Calculated properties

V2CoRh3 (Cmmm) was studied in r2SCAN meta-GGA, where its avg. spin mag. moment per V (own + induced) equals 0.91 Bohr magnetons and its avg. spin mag. moment per Co (own + induced) equals 1.6 Bohr magnetons.
Ba2CuRuO6 (I4/mmm) was studied in r2SCAN meta-GGA, where its avg. spin mag. moment per Cu (own + induced) equals 0.96 Bohr magnetons and its avg. spin mag. moment per Ru (own + induced) equals 1.94 Bohr magnetons.